First-principles data

At the DFT-PBEsol level, perfect face-centred cubic Cu (stretched perpendicular to the (114) plane at 0 K, zero lateral and shear strain, smallest unit cell, which cannot slip, positive values tensile) shows a normal stress at 18% strain of 22.1 GPa, a normal stress at 21% strain of 23.4 GPa, a normal stress at 24% strain of 24.3 GPa, a normal stress at 27% strain of 24.7 GPa, a normal stress at 30% strain of 24.9 GPa and a normal stress at 33% strain of 24.9 GPa.